Calculated properties

| Formula | Symmetry | Case | Theory | Density of states N(E) averaged over approximately E_F ± 0.4 eV [states/eV per atom] |
|---|---|---|---|---|
| HfScN₂ | P4/nmm | 2/2 superlattice | DFT-PBEsol | 0.217 |